Computed values

Q: What does r2SCAN give for Al replacing In (AlIn) (10-fold site) in Ba₄SrIn₆ (No. 187) (1 in 18)?
A: The near-Fermi-level density of states (DOS, window half-width ≈ 0.4 eV) is 0.648 states/eV per atom.